Calculated properties

When tetragonal AlFeLa2O6 [P4/mmm] (at a pressure of 5 GPa) is calculated with LDA, the N(E) within ~0.2 eV of E_F is 0.268 states/eV per atom and the spin polarization around the Fermi energy is -55.63 %. When trigonal Pt3ZrSe5Te3 [P3m1] is calculated with LDA, the volume is 22.8 Å^3/atom. We ran GFN1-xTB (tight binding) on CuPt-ordered AlGaAs2 and found that its volume is 22.8 Å^3/atom. When monoclinic NiFe5 [C2/m] (-1.2% [010] uniaxial strain) is calculated with GGA-PBEsol, the N(E) within ~0.2 eV of E_F is 1.080 states/eV per atom, the spin polarization around the Fermi energy is -31.95 %, the maximum local spin moment is 2.472 μ_B, the strain energy per atom is 0.384 meV atom⁻¹ and the longitudinal stress in uniaxial tension (+) or compression (−) is -0.796 GPa. We ran r²SCAN on monoclinic Sc2MgGeO6 [P21/c] (remark: doubtful) and found that its m_h* (harmonic average over directions) is 1.297 m₀. We ran GGA-PBEsol on rhombohedral Cu3AgO2 [R-3m] (at a pressure of 8 GPa) (remark: without LO-TO splitting) and found that its highest optical phonon frequency at Γ is 676 cm^-1. We ran PBE+U on orthorhombic MgEuF4 [Cmcm] and found that its net spin moment is 1.17 μB/atom. We ran GGA-PBE on orthorhombic SiO2 [Imma] ((100)-plane biaxial strain: +1.6%) and found that its min. optical phonon freq. at Γ (imag. as negative) is -33.03 cm^-1. We ran HSE on orthorhombic TiZrPb2O6 [Amm2] (remark: doubtful: the step to a band edge, which was taken from another method's bands, may not hold here) and found that its computed E_gap is 3.66 eV. When hexagonal PtRu5 [P-6m2] ((0001)-plane biaxial strain: +1.5%) is calculated with GGA-PBE, the N(E) within ~0.2 eV of E_F is 0.990 states/eV per atom, the strain energy per atom is 11.06 meV atom⁻¹ and the half-trace of the in-plane stress tensor (compression negative) is 8.288 GPa. We ran GGA-PBEsol on monoclinic ZnCdO2 [Cm] (Cm atomic arrangement with 44% mixed pairs) and found that its density is 6.253 g/cm³, its mean NN distance is 2.017 Å, its lattice parameter along the a axis is 17.88 Å, its lattice constant b is 3.366 Å, its c-axis lattice parameter is 5.881 Å and its angle β between the conventional lattice vectors a and c is 109.2 degrees. When hexagonal HfSrLi2Ge2 [P-62m] (-1.2% [11-20] uniaxial strain) is calculated with GGA-PBE, the strain energy per atom is 0.836 meV atom⁻¹ and the longitudinal stress in uniaxial tension (+) or compression (−) is -1.002 GPa. When tetragonal NiPtFe [I4mm] is calculated with GGA-PBE, the heat of formation is -0.11 eV per atom. When tetragonal Zr2PbBaO6 [P4/mmm] (-4.5% uniaxial deformation along [110], cell otherwise fixed) is calculated with LDA (remark: doubtful), the m_h* (harmonic average over directions) is 1.408 m₀ and the strain energy per atom is 29.93 meV atom⁻¹. When an atomically thin sheet of InCuP2Se6 (uniaxial Δa/a_0 = -2%, with a the shortest lattice vector) is calculated with r²SCAN (remark: doubtful: the cell may not be fully relaxed), the computed min. direct gap is 0.899 eV. Experimentally, TiMgO3 (geikielite (hexagonal), R-3) has a refractive index of 2.19 (mean index). We ran GGA-PBEsol on rhombohedral TiMgO3 [R3m] and found that its min. optical phonon freq. at Γ (imag. as negative) is -109.8 cm^-1, its average high-frequency dielectric constant is 5.103, its zero-frequency electronic refractive index (directional average) is 2.259 and its linear birefringence (e-ray index minus o-ray index) is -0.155.